DFT results

compound & system & method & remark & mean Cl-Ir ICOHP (added Cl bonded to 1 Ir) [eV] & mean Cl-Ir bond order ICOBI (added Cl bonded to 1 Ir) \\
\hline
Ir(111), with a quarter layer of O in fcc hollows (2×2), after adsorbing 3.9 Cl per nm² & 1.02 nm² supercell & r2SCAN+rVV10 & from a provisional projection & -3.48 & 0.52 \\